Formula & Symmetry & Case & Theory & Result \\
\hline
rutile tin dioxide & No. 136 & Cr atom occupying a Sn lattice site, q = 0, S = 1, near-D2h (mmm) point group & PBEsol on HSE06 geometries & total net spin on chromium atoms 1.95 electrons; total net spin on oxygen atoms 0.00 electrons; total net spin on tin atoms 0.05 electrons \\
monoclinic zirconium dioxide & - & Cr atom occupying a Zr lattice site, Q = -2, S = 2, ~C1 & DD-PBE0 on HSE06 geometries & total net spin on chromium atoms 3.70 electrons; total net spin on oxygen atoms 0.24 electrons; total net spin on zirconium atoms 0.06 electrons \\
sinoite (disilicon dinitride oxide) & - & Cr atom occupying a Si lattice site, Q = 0, S = 1, ~C1 & HSE06 & total net spin on chromium atoms 1.90 electrons; total net spin on nitrogen atoms 0.03 electrons; total net spin on oxygen atoms 0.02 electrons; total net spin on silicon atoms 0.05 electrons \\